{"formula": "bare Mo(110) as against amorphous HfO2 with 6.7 × 10¹⁴ OH/cm²", "case": "initial uptake of MoO2Cl2 after the inhibitor acetylacetone (enol) (100 Pa; a full layer wherever it stays), P_prec = 10 Pa", "xc": "transition-state theory on rev-vdW-DF2//r2SCAN+rVV10 (no better than guessing on published processes)", "remark": "this method missed its lab check on sticking probabilities; first steps on ideal surfaces, not a film's selectivity; one patch of a glass that a learned potential made; this approach missed its lab check on selectivity; uptake on HfO2 is rough; uptake on Mo(110) is rough", "decadic logarithm of the uptake rate ratio r(Mo(110))/r(HfO2) at 250 °C": 2.6}